| Crystal | System | Method | Remark | Result |
|---|---|---|---|---|
| amorphous Ga-Zn oxide (Ga:Zn = 1:1) | O atom (neighbours Ga at 1.80 Å (which has 4 O), Ga at 1.88 Å (4 O), Zn at 1.95 Å (5 O)), defect-free, quenched sample 4 | r2SCAN | not checked against measurements; a learned potential made the glass | O 1s XPS binding energy shift (initial-state approximation) referenced to the mean of all O sites in the defect-free film -0.05 eV |
| amorphous Ga-Zn oxide (Ga:Zn = 1:2) | O atom (bonded to 2 Ga and 2 Zn; 2.65 Å from the defect) at interstitial H (charge -1; as H on metal; nearest metals Zn at 1.6 Å, Zn at 1.7 Å, Zn at 2.3 Å, Zn at 2.5 Å and Ga at 2.9 Å) | r2SCAN | not checked against measurements; a learned potential made the glass; usually not the lowest form at this charge; without the cell's charged background, about 0.2 eV higher per unit of positive charge; with the core hole its sign may differ | O 1s XPS binding energy shift (initial-state approximation) referenced to the mean of all O sites in the defect-free film -0.32 eV; initial-state O 1s core-level shift (CLS) from the same atom's binding energy in the pristine structure -0.13 eV |
| amorphous indium-zinc oxide (1:1 In:Zn) | O atom (bonded to 3 In; 3.60 Å from the defect) at an O vacancy (charge 0; the missing O was bonded to 3 In and 1 Zn; nearest metals Zn at 1.6 Å, In at 2.0 Å, In at 2.0 Å, In at 2.9 Å and In at 3.1 Å) | r2SCAN | not checked against measurements; a learned potential made the glass; with the core hole its sign may differ | O 1s XPS binding energy shift (initial-state approximation) referenced to the mean of all O sites in the defect-free film -0.23 eV; initial-state O 1s core-level shift (CLS) from the same atom's binding energy in the pristine structure 0.01 eV |
| amorphous gallium-zinc oxide (2:1 Ga:Zn) | O atom (bonded to 2 Ga and 1 Zn; 2.45 Å from the defect) at an O vacancy with one H 3.0 Å away (charge -1; as H on metal; the missing O was bonded to 2 Ga and 2 Zn; the metals nearest to the vacant site are Ga at 1.1 Å, Ga at 1.7 Å, Zn at 2.5 Å, Ga at 3.2 Å and Zn at 3.4 Å) | r2SCAN | not checked against measurements; a learned potential made the glass; metals trap two of the electrons; includes a lasting rearrangement of the glass; without the cell's charged background, about 0.2 eV higher per unit of positive charge; with the core hole its sign may differ | O 1s XPS binding energy shift (initial-state approximation) referenced to the mean of all O sites in the defect-free film -0.12 eV; initial-state O 1s core-level shift (CLS) from the same atom's binding energy in the pristine structure -0.28 eV |
| amorphous indium gallium zinc oxide with an atomic ratio of In:Ga:Zn = 3:1:1 | O atom (bonded to 1 In and 2 Ga; to 2 In and 2 Ga without the defect; 3.68 Å from the defect) at an O vacancy (charge 0; the missing O was bonded to 2 In and 2 Zn; nearest metals Zn at 1.4 Å, Zn at 1.5 Å, In at 2.4 Å, In at 2.6 Å and Zn at 3.6 Å) | r2SCAN | not checked against measurements; a learned potential made the glass; with the core hole its sign may differ | O 1s XPS binding energy shift (initial-state approximation) referenced to the mean of all O sites in the defect-free film 0.55 eV; initial-state O 1s core-level shift (CLS) from the same atom's binding energy in the pristine structure -0.01 eV |
| amorphous indium gallium zinc oxide with an atomic ratio of In:Ga:Zn = 4:2:3 | O atom (bonded to 1 In, 1 Ga and 1 Zn; to 2 In and 1 Ga without the defect; 3.21 Å from the defect) at interstitial H (charge -1; as a hydroxyl; nearest metals Zn at 2.4 Å, In at 2.7 Å, In at 2.8 Å, In at 2.8 Å and Ga at 3.4 Å) | r2SCAN | not checked against measurements; a learned potential made the glass; it may ionize in a larger cell; metals trap two of the electrons, and in HSE06 such forms are almost never as stable as charge +1; includes a lasting rearrangement of the glass; without the cell's charged background, about 0.2 eV higher per unit of positive charge; with the core hole its sign may differ | O 1s XPS binding energy shift (initial-state approximation) referenced to the mean of all O sites in the defect-free film 0.04 eV; initial-state O 1s core-level shift (CLS) from the same atom's binding energy in the pristine structure 0.24 eV |
| amorphous In-Ga-Zn oxide (In:Ga:Zn = 2:1:2) | O atom (of a hydroxyl; neighbours Zn at 1.96 Å (which has 4 O), Zn at 2.01 Å (4 O), In at 2.28 Å (6 O); H at 0.981 Å; 0.98 Å from the defect) at interstitial H (charge +1; as a hydroxyl; nearest metals Zn at 2.5 Å, Zn at 2.5 Å, Ga at 2.5 Å, In at 2.7 Å and In at 3.2 Å) | r2SCAN | not checked against measurements; a learned potential made the glass; without the cell's charged background, about 0.2 eV higher per unit of positive charge; with the core hole its sign may differ | O 1s XPS binding energy shift (initial-state approximation) referenced to the mean of all O sites in the defect-free film 1.10 eV; initial-state O 1s core-level shift (CLS) from the same atom's binding energy in the pristine structure 1.84 eV |
| amorphous indium-gallium oxide (2:1 In:Ga) | O atom (bonded to 4 In; 2.91 Å from the defect) at interstitial H (charge -1; as H on metal; nearest metals In at 1.8 Å, In at 2.3 Å, Ga at 2.5 Å, In at 3.2 Å and Ga at 3.5 Å) | r2SCAN | not checked against measurements; a learned potential made the glass; usually not the lowest form at this charge; without the cell's charged background, about 0.2 eV higher per unit of positive charge; with the core hole its sign may differ | O 1s XPS binding energy shift (initial-state approximation) referenced to the mean of all O sites in the defect-free film -0.18 eV; initial-state O 1s core-level shift (CLS) from the same atom's binding energy in the pristine structure -0.26 eV |